DFT results

Crystal; Space group; Case; Theory; Result
La3Ru2Si3; C2/m; -; DFT-r2SCAN; "volumetric mass density 6.259 g/cm3; mean nearest-neighbor separation 2.673 Å; cell length a 16.25 Å; b-axis length 4.408 Å; unit-cell edge length c 5.315 Å; lattice parameter β (conventional cell) 101.5 degrees"
Mo4S7Te; P3m1, No. 156; -; rVV10; "volumetric mass density 5.246 g/cm3; mean nearest-neighbor separation 2.467 Å; cell length a 3.261 Å; unit-cell edge length c 25.30 Å; average Mo-site bond length (6 nearest neighbors) 2.480 Å"
Pd3Ba2; R-3m, No. 166; -; DFT-r2SCAN; "volumetric mass density 6.828 g/cm3; mean nearest-neighbor separation 2.970 Å; cell length a 4.492 Å; unit-cell edge length c 24.80 Å; mean first-shell distance at the Pd site 2.907 Å"
SnCuNi2; Fm-3m, No. 225; under uniaxial strain of +1% in the [110] direction; DFT-r2SCAN; "volumetric mass density 9.604 g/cm3; mean nearest-neighbor separation 2.561 Å; smallest first-neighbour distance of tin 2.562 Å; d_max from Sn to its first coordination shell 2.564 Å; mean transverse strain ε_trans -0.446 %"
Al5AsSe4; Immm; -; DFT-r2SCAN; "volumetric mass density 4.453 g/cm3; mean nearest-neighbor separation 2.655 Å; cell length a 3.805 Å; b-axis length 5.379 Å; unit-cell edge length c 19.16 Å; average Al-site bond length (6 nearest neighbors) 2.698 Å"
PtIrSr2; R3m, No. 160; -; DFT-r2SCAN; "volumetric mass density 6.840 g/cm3; mean nearest-neighbor separation 2.866 Å; cell length a 4.407 Å; unit-cell edge length c 24.36 Å; average Pt-site bond length (3 nearest neighbors) 2.545 Å"
RuKO3; P21/m, No. 11; -; DFT-r2SCAN; "volumetric mass density 4.385 g/cm3; mean nearest-neighbor separation 2.028 Å; cell length a 6.670 Å; b-axis length 3.064 Å; unit-cell edge length c 7.230 Å; lattice parameter β (conventional cell) 105.3 degrees"
TiNb2Ru4Al; R3m; R3m order with 25% unlike pairs; DFT-r2SCAN; "volumetric mass density 9.312 g/cm3; mean nearest-neighbor separation 2.645 Å; cell length a 4.367 Å; unit-cell edge length c 43.07 Å"
InTlPt4Hf4Sb2; I-4, No. 82; -; DFT-HSE06; "volumetric mass density 13.45 g/cm3; mean nearest-neighbor separation 2.725 Å; cell length a 6.324 Å; unit-cell edge length c 12.70 Å; average Tl-site bond length (4 nearest neighbors) 2.804 Å"
NbNaRb2O4; I-42m, No. 121; -; DFT-PBEsol; "volumetric mass density 3.519 g/cm3; mean nearest-neighbor separation 2.138 Å; cell length a 5.240 Å; unit-cell edge length c 12.06 Å; average Na-site bond length (4 nearest neighbors) 2.435 Å"
TiCu2S2Te; Imm2, No. 44; -; DFT-PBEsol; "volumetric mass density 4.982 g/cm3; mean nearest-neighbor separation 2.313 Å; cell length a 3.858 Å; b-axis length 11.35 Å; unit-cell edge length c 5.584 Å; average Ti-site bond length (2 nearest neighbors) 2.261 Å"
InP3N4; Cm; -; DFT-PBEsol; "volumetric mass density 4.079 g/cm3; mean nearest-neighbor separation 1.730 Å; cell length a 7.976 Å; b-axis length 2.745 Å; unit-cell edge length c 10.39 Å; lattice parameter β (conventional cell) 109.2 degrees"
Bi3La4Te; Cmmm, No. 65; -; DFT-r2SCAN; "volumetric mass density 7.500 g/cm3; mean nearest-neighbor separation 3.300 Å"
Sc4GeTe3; Cmmm, No. 65; Immm configuration, 42% heteroatomic pairs; DFT-r2SCAN; "volumetric mass density 5.365 g/cm3; mean nearest-neighbor separation 2.806 Å; cell length a 8.280 Å; b-axis length 11.64 Å; unit-cell edge length c 4.080 Å"
FeIr5Ta2; Amm2, No. 38; -; DFT-PBEsol; "volumetric mass density 20.05 g/cm3; mean nearest-neighbor separation 2.679 Å; cell length a 4.401 Å; b-axis length 5.475 Å; unit-cell edge length c 9.477 Å; average Fe-site bond length (12 nearest neighbors) 2.712 Å"
In2AuAg2Co; P-4m2, No. 115; -; DFT-r2SCAN; "volumetric mass density 10.50 g/cm3; mean nearest-neighbor separation 2.779 Å; cell length a 4.065 Å; unit-cell edge length c 6.715 Å; average Ag-site bond length (9 nearest neighbors) 2.868 Å"